First-principles data

Within RPBE on r2SCAN geometries, Cd diffusion by exchange with a vacancy in NiSi2 (Fm-3m) (at a Si lattice site with a paired Si vacancy, rich limits bounded by the pure elements or by spontaneously forming vacancies, no competing compounds included) (remark: the same calculation in r2SCAN missed its lab check; an upper bound; diffusion in real samples may be far faster) is found to have an Ea for diffusion, equilibrium cv, Ni-rich of 1.35 eV and an Ea for diffusion, equilibrium cv, Si-rich of 1.82 eV.
Within r2SCAN, Sc diffusion by exchange with a vacancy in AlNi (Pm-3m) (at an Al lattice site with a paired Al vacancy, rich limits bounded by the pure elements or by spontaneously forming vacancies, no competing compounds included) (remark: this method missed its lab check; an upper bound; diffusion in real samples may be far faster) is found to have an Ea for diffusion, equilibrium cv, Ni-rich of 2.84 eV and an Ea for diffusion, equilibrium cv, Al-rich of 3.89 eV.